## a-In–Ga–Zn–O with cation ratio In:Ga:Zn = 1:4:1, O atom (bonded to 2 Ga and 2 Zn; 3.49 Å from the defect) at an O vacancy with one H 3.1 Å away (charge -1; as H on metal; the missing O was bonded to 3 Ga; the metals nearest to the vacant site are Ga at 1.6 Å, Ga at 2.3 Å, Ga at 2.6 Å, Ga at 3.0 Å and Zn at 3.2 Å)
LAK on r2SCAN geometries results
remark: such values missed their lab check; a learned potential made the glass; it may ionize in a larger cell; metals trap two of the electrons, and in HSE06 such forms are almost never as stable as charge +1; includes a lasting rearrangement of the glass
oxygen-17 quadrupolar coupling C_Q: 2.49 MHz

## a-In–Ga–Zn–O with cation ratio In:Ga:Zn = 4:2:3, O atom (bonded to 1 In and 3 Zn; 2.91 Å from the defect) at interstitial H (charge -1; as H on metal; nearest metals Zn at 1.6 Å, In at 2.0 Å, Zn at 2.7 Å, Zn at 2.8 Å and Zn at 3.1 Å)
HSE06 on r2SCAN geometries results
remark: such values missed their lab check; a learned potential made the glass; usually not the lowest form at this charge; includes a lasting rearrangement of the glass
oxygen-17 quadrupolar coupling C_Q: 1.63 MHz

## amorphous Ga-Zn-O with Ga:Zn = 2:1, O atom (bonded to 1 Ga and 3 Zn; 3.17 Å from the defect) at interstitial H (charge -1; as a hydroxyl; nearest metals Zn at 2.3 Å, Ga at 2.5 Å, Ga at 3.1 Å, Zn at 3.4 Å and Ga at 3.4 Å)
DFT (r2SCAN) results
remark: such values missed their lab check; a learned potential made the glass; metals trap two of the electrons
oxygen-17 quadrupolar coupling C_Q: 2.57 MHz
quadrupole asymmetry parameter η: 0.56

## amorphous In-Ga-O with In:Ga = 3:1, O atom (bonded to 3 In and 1 Ga; 3.47 Å from the defect) at an O vacancy holding two H (charge +2; as one H on metal and a hydroxyl; the missing O was bonded to 4 In; nearest metals In at 2.2 Å, In at 2.2 Å, In at 2.2 Å, In at 2.7 Å and In at 3.8 Å)
HSE06 on r2SCAN geometries results
remark: such values missed their lab check; a learned potential made the glass
oxygen-17 quadrupolar coupling C_Q: -1.86 MHz

## amorphous Ga-Zn-O with Ga:Zn = 1:5, O atom (bonded to 1 Ga and 3 Zn at 1.82 to 2.10 Å), undefected host, quenched structure no. 5
DFT (r2SCAN) results
remark: such values missed their lab check; a learned potential made the glass
oxygen-17 quadrupolar coupling C_Q: 3.66 MHz
quadrupole asymmetry parameter η: 0.32

## amorphous In-Ga-Zn oxide (In:Ga:Zn = 5:1:3), O atom (bonded to 2 In and 2 Zn; 2.99 Å from the defect) at an O vacancy (charge +2; the missing O was bonded to 3 In and 1 Zn; nearest metals Zn at 2.2 Å, In at 2.4 Å, In at 2.5 Å, In at 2.6 Å and In at 3.0 Å)
HSE06 on r2SCAN geometries results
remark: such values missed their lab check; a learned potential made the glass
oxygen-17 quadrupolar coupling C_Q: -1.81 MHz

## amorphous In-Zn oxide (In:Zn = 2:1), O atom (neighbours Zn at 1.94 Å (which has 4 O), Zn at 1.95 Å (4 O), Zn at 1.96 Å (4 O), Zn at 1.97 Å (4 O); 2.59 Å from the defect) at an O vacancy holding one H (charge +1; as H on metal; the missing O was bonded to 2 In and 2 Zn; nearest metals Zn at 2.2 Å, Zn at 2.3 Å, In at 2.3 Å, In at 2.6 Å and In at 3.0 Å)
DFT (r2SCAN) results
remark: such values missed their lab check; a learned potential made the glass
oxygen-17 quadrupolar coupling C_Q: 0.64 MHz
quadrupole asymmetry parameter η: 0.76

## amorphous In-Zn-O with In:Zn = 1:2, O atom (bonded to 3 In and 1 Zn; 3.10 Å from the defect) at an O vacancy holding one H (charge -1; as H on metal; the missing O was bonded to 4 Zn; nearest metals Zn at 1.8 Å, Zn at 1.8 Å, Zn at 2.0 Å, Zn at 2.1 Å and Zn at 2.9 Å)
HSE06 on r2SCAN geometries results
remark: such values missed their lab check; a learned potential made the glass; it may ionize in a larger cell; metals trap two of the electrons, and in HSE06 such forms are almost never as stable as charge +1
oxygen-17 quadrupolar coupling C_Q: 1.69 MHz

## amorphous In-Ga oxide (In:Ga = 1:5), O atom (bonded to 1 In and 2 Ga; to 1 In and 3 Ga without the defect; 3.24 Å from the defect) at an O vacancy holding two H (charge 0; as two H on metals; the missing O was bonded to 3 Ga; nearest metals Ga at 2.0 Å, Ga at 2.1 Å, Ga at 2.5 Å, Ga at 3.4 Å and In at 3.5 Å)
DFT (r2SCAN) results
remark: such values missed their lab check; a learned potential made the glass
oxygen-17 quadrupolar coupling C_Q: 4.07 MHz
quadrupole asymmetry parameter η: 0.74

## a-In–Ga–Zn–O with cation ratio In:Ga:Zn = 2:1:3, O atom (bonded to 2 In, 1 Ga and 1 Zn; to 2 In and 1 Zn without the defect; 2.85 Å from the defect) at interstitial H (charge +1; as a hydroxyl; nearest metals Zn at 2.4 Å, Zn at 2.5 Å, In at 2.5 Å, Ga at 2.7 Å and In at 2.7 Å)
HSE06 on r2SCAN geometries results
remark: such values missed their lab check; a learned potential made the glass; includes a lasting rearrangement of the glass
oxygen-17 quadrupolar coupling C_Q: -2.48 MHz

## a-In–Ga–Zn–O with cation ratio In:Ga:Zn = 1:2:1, O atom (bonded to 1 In and 2 Ga; 3.33 Å from the defect) at an O vacancy holding one H (charge -1; as H on metal; the missing O was bonded to 1 In, 1 Ga and 1 Zn; nearest metals Ga at 1.6 Å, Zn at 1.7 Å, In at 2.5 Å, Zn at 3.2 Å and Ga at 3.2 Å)
LAK on r2SCAN geometries results
remark: such values missed their lab check; a learned potential made the glass; metals trap two of the electrons, and in HSE06 such forms are almost never as stable as charge +1
oxygen-17 quadrupolar coupling C_Q: 5.62 MHz

## amorphous In-Zn-O with In:Zn = 5:1, O atom (bonded to 3 In at 2.06 to 2.15 Å), undefected host, quenched structure no. 3
HSE06 on r2SCAN geometries results
remark: such values missed their lab check; a learned potential made the glass
oxygen-17 quadrupolar coupling C_Q: 5.40 MHz

## a-In–Ga–Zn–O with cation ratio In:Ga:Zn = 2:3:1, O atom (bonded to 1 In, 2 Ga and 1 Zn at 1.84 to 2.45 Å), undefected host, quenched structure no. 5
HSE06 on r2SCAN geometries results
remark: such values missed their lab check; a learned potential made the glass
oxygen-17 quadrupolar coupling C_Q: 3.14 MHz

## amorphous In-Ga-Zn oxide (In:Ga:Zn = 2:1:2), O atom (bonded to 4 In at 2.16 to 2.26 Å), defect-free, quenched sample 5
HSE06 on r2SCAN geometries results
remark: such values missed their lab check; a learned potential made the glass; the sign means little, as η is near 1
oxygen-17 quadrupolar coupling C_Q: -2.91 MHz

## amorphous In-Zn oxide (In:Zn = 1:1), O atom (bonded to 1 In and 3 Zn; 2.94 Å from the defect) at an O vacancy with one H 4.1 Å away (charge -1; as H on metal; the missing O was bonded to 2 In and 2 Zn; the metals nearest to the vacant site are Zn at 1.6 Å, In at 1.8 Å, In at 2.5 Å, In at 3.1 Å and Zn at 3.3 Å)
LAK on r2SCAN geometries results
remark: such values missed their lab check; a learned potential made the glass; metals trap two of the electrons, and in HSE06 such forms are almost never as stable as charge +1
oxygen-17 quadrupolar coupling C_Q: 2.53 MHz

## a-In–Ga–Zn–O with cation ratio In:Ga:Zn = 3:2:1, O atom (bonded to 2 In and 1 Ga; 2.92 Å from the defect) at an O vacancy (charge 0; the missing O was bonded to 2 In and 1 Ga; nearest metals In at 1.5 Å, In at 1.8 Å, Ga at 2.2 Å, In at 3.6 Å and Ga at 3.7 Å)
DFT (r2SCAN) results
remark: such values missed their lab check; a learned potential made the glass; the structure isn't a minimum in HSE06
oxygen-17 quadrupolar coupling C_Q: 4.00 MHz
quadrupole asymmetry parameter η: 0.24